Simulation summary

When CdZnW2O8 (space group P2) (+2.4% uniaxial strain along [100], other dimensions held) is calculated with DFT-PBEsol (remark: doubtful), the mean electron effective mass is 1.78 electron masses. When tetragonal LaCuOSe (lanthanum copper oxyselenide) (space group P4/nmm, #129) (-1.5% (110) biaxial strain) is calculated with LDA (VWN), the mean electron effective mass is 0.55 electron masses. When monoclinic Bi2Cd3Cl8S2 (space group C2/m, #12) is calculated with PBE+D3(BJ), the mean electron effective mass is 0.79 electron masses. When monoclinic GeN4Si2 (space group P2_1/m, #11) (-2.4% (100) biaxial strain) is calculated with DFT-PBEsol, the mean electron effective mass is 0.56 electron masses. When monoclinic GeO8Si3 (space group P2/m, #10) (-1% (001) biaxial strain) is calculated with GLLB-SC, the mean electron effective mass is 0.52 electron masses. We ran DFT-PBEsol on monoclinic AgAl3Cu2O6 (space group C2/m, #12) and found that its mean electron effective mass is 0.62 electron masses. When SrIn2P2 (space group P63/mmc) (+3% uniaxial strain along [0001], other dimensions held) is calculated with DFT-PBEsol, the mean electron effective mass is 0.06 electron masses. When SeICl (space group R-3) is calculated with DFT-PBEsol, the mean electron effective mass is 1.05 electron masses. When Li2CdSiTe4 (space group I-4) is calculated with PW91, the mean electron effective mass is 0.60 electron masses. We ran DFT-PBEsol on orthorhombic Ga2O3 (gallium oxide) (space group Pna2_1, #33) (at the lattice parameters of Al2O3) and found that its mean electron effective mass is 0.29 electron masses. When unstrained Ga2O3 (β, C2/m) is measured, the electron mass is 0.28 m_e. We ran DFT-PBE on YGa2N3 (space group P-3m1) (on the lattice of YSc2N3) (remark: doubtful) and found that its mean electron effective mass is 0.10 electron masses. When cubic Cl6InK3 (space group Fm-3m, #225) (external pressure of 4.5 GPa) is calculated with LAK, the mean electron effective mass is 0.45 electron masses. We ran DFT-PBEsol on monoclinic Ga5InN6 (space group Cm, #8) and found that its mean electron effective mass is 0.14 electron masses. We ran DFT-PBEsol on orthorhombic LaAlO3 (lanthanum aluminate) (space group Imma, #74) (+1.2% (001) biaxial strain) and found that its mean electron effective mass is 0.64 electron masses. When orthorhombic HfGeO4 (hafnium germanate) (space group Cmmm, #65) is calculated with DFT-PBE, the mean electron effective mass is 0.34 electron masses. When Rh2O3 (space group R-3c) (+3% biaxial strain in the (0001) plane) is calculated with DFT-PBEsol (remark: doubtful: the gap is so narrow that the bands may be inverted), the mean electron effective mass is 1.93 electron masses. We ran DFT-PBE on monoclinic AlO6Y3 (space group Cm, #8) and found that its mean electron effective mass is 0.44 electron masses. We ran DFT (LDA) on rhombohedral Al2B2GaN5 (space group R3m, #160) and found that its mean electron effective mass is 0.40 electron masses. We ran DFT-PBEsol on trigonal Al2BN3 (space group P3m1, #156) (remark: doubtful) and found that its mean electron effective mass is 0.67 electron masses. When orthorhombic SiS2 (space group Ibam) (-2.25% uniaxial strain along [010], other dimensions held) is calculated with PBE+D3(BJ), the mean electron effective mass is 0.90 electron masses. We ran GLLB-SC on orthorhombic SiO2 (silica) (space group Ama2, #40) (+1% (100) biaxial strain) and found that its mean electron effective mass is 0.60 electron masses. Measurements on SiO2 (amorphous) find an electron mass of 0.5 m_e (film, tunnelling effective mass, thermally grown thin oxide, Fowler-Nordheim tunnelling). When monoclinic AlGa6N7 (space group C2/m, #12) is calculated with DFT-PBE (remark: doubtful), the mean electron effective mass is 0.24 electron masses. When monoclinic Cl8InTa (space group P2, #3) is calculated with PBE+D3(BJ) (remark: doubtful), the mean electron effective mass is 2.18 electron masses. We ran DFT-PBEsol on monoclinic BaO6PbTi2 (space group Pm, #6) and found that its mean electron effective mass is 0.82 electron masses.